SrMo15 in No. 166, distant dopant pair / rev-vdW-DF2 (remark: doubtful: it includes the strain energy of another functional's geometry) / interaction energy of the pair (negative for attraction) 0.204 eV
Sc4Co3Zn in No. 123, point defect Ag_Zn, on 1 of 4 sublattice sites / r²SCAN (remark: doubtful) / substitution energy 0.18 eV
Hf2Sn2PtSe10 in No. 8 / HISS+SOC / calculated band gap 1.40 eV
MgAgInSe3 in No. 8 / LDA / volume 26.5 Å³/atom
InGaAs2(100) slab in No. 115, 18.7 Å thin film / HSE06 / calculated band gap 1.08 eV [measured: Ga0.5In0.5As (alloy, F-43m): band gap 0.72 eV (polycrystal, 300 K, direct, n = 5e16 to 2.5e18 cm-3, photoconductivity)]
Hf3Rh2CuGaAl2 in Amm2, (010) surface, 6.2 Å film / HISS (remark: doubtful: it includes the strain energy of another functional's geometry) / surface energy 2.41 J/m2
hexagonal MoP, point defect F_P, with 25% fluorine / PBEsol+DMFT / largest lasting moment of a d shell in the paramagnet 0.144 μB / largest instantaneous moment of a d shell 1.775 μB
MoMnGaC in No. 164, point defect Cd_Ga, on 1 of 8 sublattice sites / r²SCAN / density of states within about 0.4 eV of the Fermi level 0.420 states/eV per atom / spin polarisation near the Fermi level -20.92 % / net spin moment of the cell 19.69 μB / largest spin moment on one atom 2.664 μB